PET-OMAD-S+D3(BJ) (machine-learned potential) gives Bi<sub>6</sub>TeSe<sub>5</sub> in P3m1 (biaxial ε<sub>∥</sub> = -1.5%, (0001) plane) a volume of 27.8 Å³ per atom.

MACE-MPA-0 (machine-learned potential) predicts that Sr<sub>2</sub>ScMnO<sub>5</sub>F in Pmmm (remark: not the ground state) has a volume of 12.9 Å³ per atom.

MACE-MPA-0 (machine-learned potential) predicts that CdCoO<sub>2</sub> in Cmmm has a volume of 12.2 Å³ per atom.

r2SCAN+rVV10 predicts that 1T-tantalum diselenide (biaxial ε<sub>∥</sub> = -3%, (0001) plane) has a density of states within about 0.2 eV of the Fermi level of 0.450 states/eV per atom, a mean Fermi velocity of 6.039 10⁵ m/s, an energy relative to the unstrained cell of 22.49 meV/atom and a mean in-plane stress, positive in tension of -5.431 GPa.

PBEsol gives MgCd2SeTe2 in Cm (+3% uniaxial strain along [010], other dimensions held) (remark: doubtful) a mean electronic relative permittivity of 7.415 and a long-wavelength refractive index (mean over directions) of 2.723.

PET-OMat-S (machine-learned potential) predicts that TiNb<sub>5</sub> in P2/m has a formation energy of 0.01 eV per atom.

PBE gives Ca<sub>2</sub>TiCrO<sub>6</sub> in P4/mmm (under 8 GPa pressure) a volume of 10.8 Å³ per atom.

r2SCAN predicts that CaC2-type strontium carbide (uniaxial strain ∥ [110]: +1.5%) has a lowest optical phonon at the zone centre (negative if imaginary) of 173.8 cm⁻¹.

PBEsol predicts that KLaZr<sub>2</sub>O<sub>6</sub> in Amm2 has a hole mass (harmonic mean over directions) of 1.393 m_e.

r2SCAN predicts that CsMgBr3 in P63/mmc (on the lattice of CsCdBr3) has a computed band gap of 4.78 eV.

PBEsol gives Mg<sub>3</sub>CdN<sub>2</sub>I<sub>2</sub> in Cmm2 (uniaxial strain ∥ [010]: +2.4%) a computed band gap of 0.89 eV.

revTPSS predicts that HfZrRuN<sub>3</sub> in P2<sub>1</sub>/m has a density of states within about 0.4 eV of the Fermi level of 0.308 states/eV per atom.

SCAN predicts that Na<sub>4</sub>Br<sub>3</sub>Cl in Pm-3m (biaxial ε<sub>∥</sub> = +1%, (001) plane) has a computed smallest direct gap of 5.175 eV.

PBE predicts that rhombohedral BiFeO3 in R3c (at 7.5 GPa) has a largest spin moment on one atom of 3.627 μB. Experiment gives BiFeO3 (R3c) at ambient pressure an ordered moment of 3.75 μB (for Fe).

PBEsol gives Cu<sub>2</sub>InAlO<sub>4</sub> in P2/m a mean electron effective mass of 0.57 electron masses.

WC predicts that D88 pentatitanium trisilicide has a density of states within about 0.4 eV of the Fermi level of 0.721 states/eV per atom.

PBE+D3 gives MgZn3Se4 in Cm a volume of 23.8 Å³ per atom.

PBEsol gives MgZnO2 in Cm (+1.5% biaxial strain in the (001) plane) a static dielectric constant of 7.7.

PBE gives Ag<sub>11</sub>CuSn<sub>4</sub> in Pmm2 (biaxial ε<sub>∥</sub> = -2.4%, (001) plane) (remark: doubtful: the k-mesh, or the interpolation on it, may be too coarse) a density of states within about 0.4 eV of the Fermi level of 0.273 states/eV per atom.

AM05 gives KSrNbPO<sub>6</sub> in F-43m a density of states within about 0.2 eV of the Fermi level of 0.387 states/eV per atom.

PET-OMAD-S (machine-learned potential) predicts that RuAs<sub>4</sub> in P-1 has a formation energy of -0.19 eV per atom.

PBE+D3(BJ) predicts that Bi2SSeTe in R3m (+1% biaxial strain in the (0001) plane) has a computed smallest direct gap of 0.187 eV.

r2SCAN+SOC predicts that a sheet of NbWS4 has a density of states within about 0.2 eV of the Fermi level of 0.391 states/eV per atom.

PET-OMat-S (machine-learned potential) predicts that In3GaAs2Sb2 in R3m has a formation energy of -0.16 eV per atom.